Calculated properties

hydroxylated monoclinic HfO2(-111) surface (2.3 terminal OH/nm², 2.3 bridging OH/nm²), surface O atom (bonded to Hf, and to Sn of the adsorbate; level with the adsorbate-free surface's top heavy atom) beside the adsorbed product of the step O-H* + O-Sn(NMe2)3* → (O)2Sn(NMe2)2* + HNMe2 (earlier: Sn(NMe2)4 binds at O-H and loses NMe2 as HNMe2), surface concentration Γ = 0.76 nm⁻² by r2SCAN+rVV10 (remark: the product may have lower forms) => O–Hf bond length 2.01 angstrom, d(O–Sn_ads) 1.93 angstrom